DFT results

When the reaction Si-H + H2S → Si-SH + H2 of one molecule with one Si-H bond in hydrogenated amorphous silicon carbonitride (a-SiCN:H, 39 at.% H, Si36N22C28H54 cell) (at one 1.5 Å bond picked for a low product, with the attacked Si bonded to 1 H, 1 N and 2 C, and the leaving H to 1 Si) is calculated with transition-state theory on r²SCAN+rVV10 (remark: not checked against measurements; the glass is a bond-switching model; no tunnelling or back reaction), the log10 of the pre-exponential factor in s⁻¹ at 900 °C, including the zero-point contribution is 11.3.

We ran transition-state theory on r²SCAN+rVV10 on the reaction Si-H + HCl → Si-Cl + H2 of one molecule with one Si-H bond in Si40C44H60 model of a-SiC:H at 42 at% H (at one 1.49 Å bond picked for a low transition state and for a low product, with the attacked Si bonded to 1 H and 3 C, and the leaving H to 1 Si) (remark: not checked against measurements; the glass is a bond-switching model; no tunnelling or back reaction) and found that its log10 of the pre-exponential factor in s⁻¹ at 25 °C, including the zero-point contribution is 13.5, its intrinsic rate constant at 400 °C with the molecule in place at the bond (log10 of the value in s⁻¹) is 8.6, its log10(r/s⁻¹) for the per-bond rate r at 400 °C and an equilibrium gas pressure of 1 bar is 0.6, its log10 of the pre-exponential factor in s⁻¹ at 400 °C, including the zero-point contribution is 13.3, its intrinsic rate constant at 900 °C with the molecule in place at the bond (log10 of the value in s⁻¹) is 10.6 and its log10(r/s⁻¹) for the per-bond rate r at 900 °C and an equilibrium gas pressure of 1 bar is 3.1.

When the reaction Si-O + HF → Si-F + H-O of one molecule with one Si-O bond in organosilica glass (SiCOH) with Si:CH3 = 3:2 (model composition Si27C18O45H54) (a single 1.63 Å bond, picked for its low TS energy, between the attacked Si (bound to 3 O, 1 C) and the leaving O (bound to 2 Si, bond angle 134°)) is calculated with transition-state theory on r²SCAN+rVV10 (remark: not checked against measurements; the glass is a bond-switching model; the highest of 2 saddles; no tunnelling or back reaction), the log10 of the pre-exponential factor in s⁻¹ at 900 °C, including the zero-point contribution is 12.3.

We ran transition-state theory on r²SCAN+rVV10 on the reaction Si-O + HF → Si-F + H-O of one molecule with one Si-O bond in OSG (SiCOH) with a Si-CH2-Si to Si-O-Si ratio of 1:3 (Si32C16O48H32 cell) (one bond chosen as representative, 1.62 Å long, coordination 4 O at the attacked Si and 2 Si at the leaving O, angle at that O 144°) (remark: not checked against measurements; the glass is a bond-switching model; no tunnelling or back reaction) and found that its log10 of the pre-exponential factor in s⁻¹ at 25 °C, including the zero-point contribution is 12.4, its intrinsic rate constant at 400 °C with the molecule in place at the bond (log10 of the value in s⁻¹) is 1.2, its log10(r/s⁻¹) for the per-bond rate r at 400 °C and an equilibrium gas pressure of 1 bar is -1.8, its log10 of the pre-exponential factor in s⁻¹ at 400 °C, including the zero-point contribution is 11.9, its intrinsic rate constant at 900 °C with the molecule in place at the bond (log10 of the value in s⁻¹) is 5.6 and its log10(r/s⁻¹) for the per-bond rate r at 900 °C and an equilibrium gas pressure of 1 bar is 1.3.